At the r2SCAN on HSE06 geometries level, the F–Mg complex (Fᵢ–Mg_Si) in 4H-SiC (4H polytype, charge +1, spin 1, on the quasi-cubic site of Si, about Cs symmetry, nucleus: F with 1 C at 1.45 Å and 1 Mg at 1.78 Å, part of the defect, 2.53 Å from the atom with the most spin) shows a net spin on the atom (in its Voronoi cell) of 0.039 electrons.